formula  space group  theory  heat of formation [eV/atom]
monoclinic SiGe<sub>2</sub>Sb<sub>4</sub>  P2<sub>1</sub>/m  PBEsol  0.31